## zinc-blende InSb in F-43m, Fe substituting for In, 1 in 16
PBEsol+U results
remark: doubtful: the moment doesn't fit the electron count, so bands are partly filled on this k-mesh
theoretical HOMO-LUMO gap: 0.000 eV

## SnCSi14 in No. 111, neutral silicon monovacancy (site 2 of 5), 32-atom cell
PBEsol results
theoretical HOMO-LUMO gap: 0.000 eV

## Pb4SSe3 in No. 166, bismuth substituting for selenium (site 1 of 2), 1 in 12
PBEsol results
theoretical HOMO-LUMO gap: 0.000 eV

## Cd2SeTe in No. 115, antimony substituting for tellurium, 12.5% Sb
PBE results
theoretical HOMO-LUMO gap: 0.000 eV

## HfSnPtSe6 in No. 156
PBE results
theoretical HOMO-LUMO gap: 0.000 eV

## MgZn2Te3 in No. 44, bismuth substituting for zinc, 1 in 10
HSE06 results
theoretical HOMO-LUMO gap: 1.221 eV
M_tot per cell: 1 μ_B
highest spin moment of any atom: 0.350 μ_B

## zinc-blende aluminum arsenide in No. 216, silicon substituting for aluminum, 1 in 16
PBE0 results
theoretical HOMO-LUMO gap: 0.000 eV

## hexagonal GST-225, lead substituting for antimony, 25% Pb
rVV10 results
theoretical HOMO-LUMO gap: 0.000 eV

## In2GaAlO4 in No. 164, neutral aluminum interstitial, 32-atom cell
revPBE results
theoretical HOMO-LUMO gap: 0.000 eV

## In6Ga2PAs7 in No. 6, silicon substituting for gallium (next to 3 As and 1 P), 1 in 4
LDA results
theoretical HOMO-LUMO gap: 0.000 eV

## Ga2AsSb in No. 156, silicon substituting for antimony, 1 in 9
optB86b-vdW results
theoretical HOMO-LUMO gap: 0.000 eV

## Bi5SbTe6 in No. 156, neutral tellurium monovacancy (site 3 of 6), 36-atom cell
HSE06 results
theoretical HOMO-LUMO gap: 0.037 eV

## Ge2Si5 in No. 166, gallium substituting for germanium (next to 1 Ge and 3 Si), 25% Ga
PBEsol results
theoretical HOMO-LUMO gap: 0.000 eV

## HgZnSe2 in No. 160, gallium substituting for mercury, under -1% of biaxial strain in the (0001) plane ({111} on the underlying cubic axes), 14.3% Ga
PBEsol+D3 results
theoretical HOMO-LUMO gap: 0.000 eV

## WMoSTe3 in No. 164, bismuth substituting for tellurium (site 1 of 3), 1 in 18
B3LYP results
theoretical HOMO-LUMO gap: 0.000 eV

## Al2GaBNP3 in No. 38, oxygen substituting for nitrogen, 1 in 4
PBEsol results
theoretical HOMO-LUMO gap: 0.000 eV

## InGaAsSb in No. 6, neutral antisite gallium on the indium sublattice (site 2 of 2), 32-atom cell
HSE06+D3(BJ) results
theoretical HOMO-LUMO gap: 0.107 eV

## Si2GeSn in No. 115
LDA results
theoretical HOMO-LUMO gap: 0.145 eV

## Mo2SSe3 in No. 156, neutral sulfur monovacancy, 24-atom cell
LDA results
theoretical HOMO-LUMO gap: 0.034 eV

## In2AlGaSb3As in P1
PBEsol results
theoretical HOMO-LUMO gap: 0.000 eV

## Mo2S2SeTe in No. 156, arsenic substituting for selenium, 1 in 4
PBEsol results
theoretical HOMO-LUMO gap: 0.000 eV

## zinc-blende gallium antimonide, selenium substituting for antimony, 25% Se
SCAN results
theoretical HOMO-LUMO gap: 0.000 eV

## MgCd2ZnO4 in P3m1
PBEsol results
theoretical HOMO-LUMO gap: 0.089 eV

## Cd4SSeTe2 in No. 6
WC results
theoretical HOMO-LUMO gap: 0.173 eV